First-principles data

In2O3 (Pbcn), (010) surface, 8.3 Å film; LDA; ionization potential: 6.72 eV [lab value: In2O3 (Ia-3): ionisation energy = 8.15 eV]
C54 titanium digermanide; LDA; ΔH_f: -0.53 eV atom⁻¹
triclinic InAlOs2O8 (P-1, #2); PBEsol (remark: doubtful); spectral reflectance at 589 nm: 22.72 %; refractive index at a wavelength of 589 nm: 2.645; imaginary part of the refractive index at 589 nm: 0.636; refractive index at a wavelength of 193 nm: 2.208; imaginary part of the refractive index at 193 nm: 1.075
monoclinic VRb2F2Cl4 (C2/m, #12); HSE06; lattice constant a: 9.306 Å; lattice constant b: 10.21 Å; cell length c: 6.800 Å; mass per unit volume: 2.746 g/cm³; average nearest-neighbour interatomic distance: 2.348 Å; angle between the a and c axes of the conventional cell: 131.3 deg
Fe5Co4Ni (P4/m); r2SCAN; N(E) within ~0.4 eV of E_F: 0.646 states/eV per atom; spin polarisation of the electronic states near the Fermi level: -59.35 %; highest spin moment of any atom: 2.993 μB
CsMnAs (P4/nmm), neutral Cs vacancy, 24-atom cell; r2SCAN; total spin moment per cell: 0.000 μB; highest spin moment of any atom: 4.134 μB
Ga5AlSn (P4/mmm), neutral Ga-on-Sn antisite, 28-atom cell, from the pure elements; r2SCAN+SOC; E_f: -0.04 eV
tetragonal ZnPd7As2Te2 (I4/mmm, #139), substitutional Bi on the As site, 1 out of 4; HSE06 (remark: doubtful: it includes the strain energy of another functional's geometry); substitution energy: 0.56 eV
trigonal V2W2S5Te3 (P3m1, #156), neutral W vacancy (next to 6 Te), simulation box of 36 atoms; r2SCAN+rVV10; N(E) within ~0.4 eV of E_F: 0.359 states/eV per atom; spin polarisation of the electronic states near the Fermi level: 7.10 %; total spin moment per cell: 6.128 μB; highest spin moment of any atom: 1.221 μB
orthorhombic GaInAs2 (Pmc21, #26), (010) face, 7.2-Å-thick slab; LDA; ionization potential: 5.09 eV
Ag7Cu3 (R-3m), neutral Cu vacancy (6-fold site), 40-atom cell; r2SCAN+D3(BJ)-ATM; N(E) within ~0.4 eV of E_F: 0.267 states/eV per atom
ZrGaSe (P4/nmm), (100) surface, 3.7 Å film; HSE06; calculated E_gap: 0.00 eV
ThCr2Si2-type Fe2NpGe2, (100) face, 4.0-Å-thick slab; LDA; N(E) within ~0.2 eV of E_F: 1.534 states/eV per atom; spin polarisation of the electronic states near the Fermi level: 65.82 %; highest spin moment of any atom: 1.718 μB
trigonal TiSi2C3 (P3m1, #156), (11-20) face, 6.3-Å-thick slab; r2SCAN; E_vac − E_CBM: 3.79 eV
rhombohedral Bi2Au3Na2Rb (R-3m, #166); r2SCAN; harmonic mean of the directional hole effective masses: 0.090 m₀
trigonal Sn2TaS2Se4 (P3m1, #156), substitutional Cl on the S site (next to 3 Ta), 1 out of 8; PET-OMat-S (machine-learned potential) (remark: doubtful: it includes the strain energy of another functional's geometry); substitution energy: -0.98 eV
Cs2PdH2 (Pnnm), neutral Pd vacancy, 30-atom cell; r2SCAN; calculated widest gap in the density of states around E_F: 2.169 eV; calculated HOMO-LUMO energy gap ΔE_HL: 2.169 eV
orthorhombic In4Au6Pd3Cu3 (Fmmm, #69); BLYP (remark: doubtful: it includes the strain energy of another functional's geometry); enthalpy of mixing ΔH_mix from the Pmmm end members Pd3Au3In2 and Cu3Au3In2: -6.255 meV/atom
Li2FeSiO4 (Pmn21), Cr substituting for Fe, 1 in 4; PBEsol; calculated HOMO-LUMO energy gap ΔE_HL: 0.153 eV
hexagonal NiTa (P63/mmc, #194), substitutional Pd on the Ni site, 1 out of 18; TM; N(E) within ~0.4 eV of E_F: 1.097 states/eV per atom
hexagonal TiZrAs2 (P63mc, #186), (11-20) face, 5.5-Å-thick slab; PBEsol; E_surf: 1.64 J/m²
Ni2PtAuBi6 (Pm); PBEsol; N(E) within ~0.4 eV of E_F: 0.465 states/eV per atom; highest zone-center phonon frequency of the computed cell: 208.4 cm⁻¹; enthalpy of mixing ΔH_mix from the P21/m end members NiAuBi3 and NiPtBi3: -2.708 meV/atom
orthorhombic cobalt arsenide sulfide (Pmn21, #31), (010) face, 4.5-Å-thick slab; PBEsol (remark: doubtful); work function Φ: 4.71 eV
orthorhombic ZnHf5 (Cmmm, #65), (010) face, 19.4-Å-thick slab; HSE06; calculated E_gap: 0.00 eV